Calculated properties

| Compound | Case | Method | Remark | Activation energy for molecular desorption from the Arrhenius equation at 250 °C [eV] | log10(k_des/s⁻¹) for molecular desorption at 150 °C | log10(k_des/s⁻¹) for molecular desorption at 250 °C | log10(k_des/s⁻¹) for molecular desorption at 350 °C | log10(k_des/s⁻¹) for molecular desorption at 450 °C |
|---|---|---|---|---|---|---|---|---|
| methylated a-SiO2 slab modeling SiOCH, bearing 2.8 Si-CH3 groups and 1.4 OH groups per nm² | B2H6 adsorbed, 1.45 nm² of surface per supercell | transition-state theory on rev-vdW-DF2//r2SCAN+rVV10 | not checked against measurements; one patch of a glass that a learned potential made; the slab may have a lower form | 0.29 | 11.3 | 12.0 | 12.4 | 12.7 |